DFT results

compound  space group  functional  superconducting pairing gap [meV]  λL [nm]  SC coherence length (ξ) [nm]  renormalized Sommerfeld coefficient γ0(1 + λep) [mJ/(K² mol of formula units)]  electronic density of states N(EF) for both spin directions [per eV per atom]  ħω_p [eV]
tetragonal Al3Ba2Ga4Zn  P-4m2, tetragonal  r2SCAN  0.023  60  4700  8.8  0.27  3.9